P substituting for Si at the (112)[1-10] symmetric tilt grain boundary in C11b WSi2, substituting for Si 2.8 Å from the boundary plane, one solute atom per 0.82 nm² by DFT (r2SCAN) (remark: not checked against measurements) => segregation energy relative to a substitutional site in bulk WSi₂ (negative = favorable segregation) -0.15 eV
Si substituting for W at the coincidence interface of tetragonal WSi2(110) with Si-terminated 3C-SiC(111), one antisite atom per 0.71 nm², matched at 4:9 surface cells, rotated by 0.2°, SiC strained by -1.7% and -2.5% by DFT (r2SCAN) (remark: not checked against measurements; an idealized interface, with no sites tried inside the SiC) => segregation energy at the most stable site, relative to a substitutional site in bulk WSi₂ (negative = favorable segregation) -3.24 eV
B_Si substitutional defect at the coincidence-site interface of tetragonal-phase WSi₂(110) and N-terminated TiN(111), one solute atom per 0.71 nm², with TiN strained 1.2% and 0.4% to fit a 4:9 surface-cell match at 0.2° rotation by RPBE (remark: not checked against measurements; an idealized interface, with no sites tried inside the TiN) => segregation energy at the most stable site, relative to a substitutional site in bulk WSi₂ (negative = favorable segregation) -1.47 eV
Cl on the W site at the coincidence interface between tetragonal WSi₂(110) and Ta-terminated TaN(0001) in the WC structure, most open W site, solute density 1/0.71 nm⁻², coincidence cell 4:9, twist 0.2°, ε(TaN) = 3.1%, 2.3% by DFT (r2SCAN) (remark: not checked against measurements; an idealized interface, with no sites tried inside the TaN) => segregation energy relative to a substitutional site in bulk WSi₂ (negative = favorable segregation) -3.28 eV